With r2SCAN+rVV10 shifted to the HSE06 gap, we obtain for Ba2N2S (C2/c) a linear absorption coefficient (direct transitions, 589 nm) of 39 per μm. With r2SCAN+U shifted to the HSE06 gap, we obtain for LaCeTi2O6 (Pmn21) a linear absorption coefficient (direct transitions, 589 nm) of 0.35 per μm. With r2SCAN+U shifted to the HSE06 gap, we obtain for Mn2O(PO4) (C2/c) a linear absorption coefficient (direct transitions, 589 nm) of 2.8 per μm. Calculations on Ca3Mo2O7 (Cc) with r2SCAN+U shifted to the HSE06 gap yield a linear absorption coefficient (direct transitions, 589 nm) of 22 per μm. With r2SCAN+rVV10 shifted to the HSE06 gap, we obtain for CsI2 (C2/m) a linear absorption coefficient (direct transitions, 589 nm) of 51 per μm. With r2SCAN+rVV10 shifted to the HSE06 gap, we obtain for CsLuFeS3 (Cmcm) a linear absorption coefficient (direct transitions, 589 nm) of 13 per μm. Calculations on PdPaI6 (C2/m) with r2SCAN+rVV10 shifted to the HSE06 gap yield a linear absorption coefficient (direct transitions, 589 nm) of 6.3 per μm. Calculations on CaMoO3 (P21/c) with r2SCAN+U shifted to the HSE06 gap yield a linear absorption coefficient (direct transitions, 589 nm) of 30 per μm.